Simulation summary

| crystal | symmetry | theory | bulk modulus K [GPa] |
|---|---|---|---|
| pyrochlore Lu₂Sn₂O₇ | - | r2SCAN | 192 |
| Sr₂ZnN₂ | I4/mmm, No. 139 | r2SCAN+rVV10 | 75 |